r2SCAN gives tetragonal LaPt2Sn2 in P4/nmm an average DOS within approximately ±0.2 eV of the Fermi level of 0.496 states/eV per atom.